[RPBE] Cl at the Σ5 (210)[001] symmetric tilt grain boundary in fcc Ir, 1.21 solute atoms per nm² (remark: the same calculation in r2SCAN missed its lab check): solute segregation energy from its most stable site in bulk Ir to the most favourable segregation site (negative for exothermic segregation) = -1.85 eV
[scalar-relativistic r2SCAN] neutral Be atom interacting with a neutral Rb atom in vacuum, lowest unrestricted SCF solution located: net number of unpaired electrons at 2.4 Å = 1, net number of unpaired electrons at 2.6 Å = 1, net number of unpaired electrons at 2.8 Å = 1, net number of unpaired electrons at 3 Å = 1
[BEEF-vdW on rev-vdW-DF2 geometries] bare (101) surface of anatase TiO2, ordered monolayer of the carboxylic acid C13H26O2 (R-COOH → RCOO* + H*, R = dodecyl, H* on a surface anion), areal density 3.45 nm⁻², 2-molecule supercell (remark: not checked against measurements): reaction energy per molecule relative to the uncoated surface and gas-phase molecules (negative = favorable) = -1.66 eV
[HSE06 on r2SCAN geometries] amorphous In-Ga mixed oxide with a molar In-to-Ga ratio of 1:1, O atom (bonded to 2 In and 1 Ga; 3.23 Å from the defect) at interstitial H (charge +1; as a hydroxyl; nearest metals Ga at 2.4 Å, In at 2.7 Å, In at 2.8 Å, Ga at 3.1 Å and Ga at 3.3 Å) (remark: such values missed their lab check; a learned potential made the glass): ¹⁷O quadrupolar coupling constant C_Q = 5.43 MHz
[r2SCAN+rVV10] XeF2 on clean amorphous InGaZnO4, coverage 0.86 per nm², reacted: split into Xe (on Zn) and 2 × F (on Ga), 2 Xe-F bonds opened (remark: not checked against measurements; one small patch, and a learned potential made the glass; other products may be lower): reactive adsorption energy relative to the gas-phase molecule (negative = exothermic) = -2.98 eV
[r²SCAN] N-for-O substitution in amorphous Ga-Zn oxide with 5 Ga to every 1 Zn, at the position of a host O atom formerly bound to Ga (1.83 Å), Ga (1.84 Å) and Ga (1.92 Å) (remark: a learned potential made the glass; not checked against measurements, and a related check on crystals missed; one site in one model): energy change on filling the oxygen vacancy from ½N2 (charge 0 before and -1 after, Fermi level at the conduction band edge, negative if favourable) = -0.61 eV, energy change on filling the oxygen vacancy from ½N2 (charge +2 before and -1 after, Fermi level at the conduction band edge, negative if favourable) = -2.60 eV
[CCSD(T)//ωB97X-D3(BJ)] the gas-phase dissociative ionization e⁻ + Si(OMe)3 → Si(OMe)2 + OCH3⁺ (rearranged) + 2 e⁻ (remark: not checked against measurements): 0 K thermochemical threshold energy = 9.98 eV
[rev-vdW-DF2] the reaction SiClF* → SiCl* + F* on Ni-terminated δ-Ni2Si(100) (axes b < a < c) (remark: not checked against measurements): reaction energy with each species adsorbed separately = 0.63 eV
[rev-vdW-DF2] α-cristobalite SiO2(101) with 4.9 single silanols per nm², band of the O-H stretch of hydrogen-bonded OH bonded to Mo (one mode per cell) at the reacting site after the step O-MoCl4* + H2O → O-MoCl3(OH)* + HCl (earlier: MoCl5 binds at O-H and loses Cl as HCl), 1.6 nm² cell (remark: not checked against measurements; the product may have lower forms): out-of-plane IR intensity per cell = 130 km/mol
[LC-ωPBE-D3(BJ)/SMD//B3LYP-D4] aqueous-phase oxidation by the HO2⁻ anion of the Si-Si bond in Si(OH)2-Si on a silicon (100) surface modeled by an edge of a ten-atom silicon cage with H termination, 3 more waters included explicitly, 1 mol dm⁻³ etchant, oxidation proceeds stepwise (remark: this method missed its lab check): ΔG of the reactant complex vs. separated reactants (25 °C) = -15.1 kJ/mol, G(TS1) − G(separated reactants) for Si–O formation at 25 °C = 23.3 kJ/mol, relative Gibbs energy of the intermediate adduct (25 °C, separated reactants taken as zero) = 8.4 kJ/mol, ΔG(TS2) vs. separated reactants (Si–O formation, Si–Si and O–O scission, H transfer, 25 °C) = 33.9 kJ/mol, Gibbs free energy change from the separated reactants to the product complex at 25 °C = -523.0 kJ/mol
[r2SCAN+rVV10] FSG (SiOF) with 7 at.% F (modeled as Si36F8O68), one H2 molecule (remark: not checked against measurements; the glass is a bond-switching model): incorporation energy at the lowest-energy site (relative to the isolated gas species, negative if bound, median of 5 supercells) = -0.12 eV, median solution energy over 5 cells with zero-point correction (most favourable site in each, relative to the free gas, negative if bound) = -0.07 eV
[r²SCAN] c-silicon, F–Ge defect pair (F_i–Ge_Si), charge +1, C1 but nearly Cs symmetry, atom: the defect's F, with 2 Si as neighbours: ∠(Si–F–Si) = 173 °
[ωB97M-V//ωB97X-D3(BJ)] ligand redistribution NiCl2(g) + Al(CH3)3(g) → Ni(CH3)Cl(g) + Al(CH3)2Cl(g) (remark: not checked against measurements): ΔH of reaction at 298 K = -15.4 kJ/mol, ΔG_r at 1 bar and 100 °C = -26.0 kJ/mol, ΔG_r at 1 bar and 200 °C = -29.2 kJ/mol, ΔG_r at 1 bar and 300 °C = -32.3 kJ/mol, ΔG_r at 1 bar and 400 °C = -35.5 kJ/mol
[RPBE//r2SCAN+rVV10] fluorinated monoclinic ZrO2(001), with 7.5 bridging F per nm², after adsorbing 5.6 HF per nm², removal of one surface atom as ZrF4(g), 1.07 nm² cell (remark: not checked against measurements; a rebuilt layer, which a real surface needn't reach; an upper bound): E_rem, lowest value among the sites found, any ligands sourced from the surface = 0.71 eV
[r2SCAN+rVV10] a shorted capacitor of polar (Pca21) Hf0.5Zr0.5O2 (001) between Mo(110) electrodes, 8 cation planes thick, ordered alloy, bcc Mo strained to fit the film, abrupt single-domain model, polarization counted from cubic fluorite, with Al in place of all the outermost cations and 1/2 O removed for each outermost cation at its top interface, polarized toward the top interface, at the interface that the polarization points toward (remark: not checked against measurements): areal density of contacts between oxygen in the film and molybdenum in the electrode = 10.1 per nm², minimum d(O–Mo) across the interface (film O, electrode Mo) = 2.10 Å, mean contact distance between the film's oxygen and the electrode's molybdenum atoms = 2.18 Å, areal density of contacts between aluminum in the film and molybdenum in the electrode = 17.7 per nm², minimum d(Al–Mo) across the interface (film Al, electrode Mo) = 2.67 Å, mean contact distance between the film's aluminum and the electrode's molybdenum atoms = 2.93 Å
[rev-vdW-DF2//r2SCAN+rVV10] Cu2O(100) with a bridging OH density of 5.6 nm⁻², as a model of the native oxide on Cu, reaction C4H12NOSi* + H* → C4H13NOSi at a full inhibitor layer of bis(dimethylamino)dimethylsilane (bound by SiMe2(NMe2)2 + H* → SiC4H12N* + C2H7N; 1.4 per nm²), cell footprint 1.43 nm² (remark: r2SCAN+rVV10 missed its lab check on layers' densities and losses; a higher saddle may lie on the way; the saddle may be that of another motion): energy barrier to reaction = 1.99 eV
[PBEsol on HSE06 geometries] 4H-SiC [P63mc], interstitial C next to interstitial O, 4H polytype, charge -1, spin 1/2, about Cs symmetry, nucleus: Si with 4 C at 1.76 to 1.89 Å, 1.76 Å from the atom with the most spin: local spin population from Voronoi analysis = 0.015 electrons
[rev-vdW-DF2] reaction Me-amd* + HI* → HMe-amd* + I* on Rh(111), HMe-amd: N,N'-dimethylacetamidine, Me-amd: N,N'-dimethylacetamidinate: I-H bond length in the transition state (breaking bond) = 1.69 Å, length of the forming N-H bond in the transition state = 2.02 Å, abs(ν_imag) at the TS, rigid slab = 277 cm⁻¹, q_Bader(ads) at the TS = -0.15 e, ΔZPE‡ (forward) = -0.02 eV
[rev-vdW-DF2] Al(CH3)3* dissociation into Al(CH3)2* and CH3* on Br-precovered Mo(110) (5.3 Br/nm²), 1.12 nm² of surface per periodic cell (remark: this method missed its lab check on clean surfaces' barriers; the layer rearranges into a higher form than its reference, and a lower one may exist): transition-state energy relative to the gas-phase reactant = -0.88 eV
[r²SCAN] alpha-alumina [R-3c], substitutional Hf on the Al site (Hf_Al), charge state -1 (remark: such values missed their lab check, which had only other elements): initial-state Al 2p core-level binding energy shift relative to the pristine crystal for an atom 2.7 Å from the defect center = -1.52 eV, initial-state Al 2p core-level binding-energy shift relative to the perfect crystal, averaged over 4 atoms 2.9 Å from the defect center = -0.19 eV, initial-state Al 2p core-level binding energy shift relative to the pristine crystal for an atom 3.2 Å from the defect center = -0.16 eV, initial-state Al 2p core-level binding-energy shift relative to the perfect crystal, averaged over 3 atoms 4.9 Å from the defect center = -0.43 eV
[HSE06 on r2SCAN+rVV10 geometries] layered hexagonal (held flat) AlN with Y on 25% of the cation sites, stress-free, one quasi-random Al36Y12N48 cell (remark: this method missed its lab check): calculated E_g (counting any defect levels) = 2.76 eV
[r2SCAN+rVV10//rev-vdW-DF2] cyclo[CCHCH(O)CHCH]_ads → cyclo[CCCH(O)CHCH]_ads + H_ads at the ruthenium (10-11) surface (remark: not checked against measurements): reaction energy with each species adsorbed separately = 0.17 eV
[HISS] O vacancy near the interface of Hf0.5Zr0.5O2/SiO2 on the Si(001) substrate, 2.8 Å into the amorphous Hf0.5Zr0.5O2 from interface 3, the second interface of SiO2 with Hf0.5Zr0.5O2, at a site bonded to 1 Hf + 3 Zr, Fermi level at the VBM of Si, against O2 molecules (remark: one site in one model; the defect moves or rebonds away from this site; a lower structure may be missing; not checked against measurements): E^f (q = +2) = 4.75 eV
[r2SCAN+rVV10] bare copper(111), reaction [C2H5O]* + HfCl4 → Cl* + [C2H5O]HfCl3 at a full inhibitor layer of ethanol (bound by EtOH → C2H5O* + ½ H2; 4.7 per nm²), cell footprint 1.48 nm²: Hf–O distance between the reacting atoms in the transition state = 1.88 Å, Hf–Cl distance between the reacting atoms in the transition state = 3.41 Å, Cl–Cu distance between the reacting atoms in the transition state = 2.57 Å